DFT results

## K2MgBeP2 (Ibam)
r²SCAN+rVV10 results
ΔH_f: -0.62 eV/atom

## C15H7FO2 (P-1, No. 2)
r²SCAN+rVV10 results
ΔH_f: -0.16 eV/atom

## Mg3NiO4 (magnesium nickel oxide) (Cmmm, No. 65)
r²SCAN+U results
ΔH_f: -2.60 eV/atom

## TaNbV4 (F-43m)
r2SCAN results
ΔH_f: -0.08 eV/atom

## CaCuGe3 (calcium copper germanide) (C2/m, No. 12)
r2SCAN results
ΔH_f: -0.31 eV/atom

## C15H16N2O2 (P-1)
r²SCAN+rVV10 results
ΔH_f: -0.16 eV/atom

## InBi intermetallic (Fm-3m, No. 225)
r²SCAN+rVV10 results
ΔH_f: 0.02 eV/atom

## Ba3In2Te6 (barium indium telluride) (C2/c, No. 15)
r²SCAN+rVV10 results
ΔH_f: -1.33 eV/atom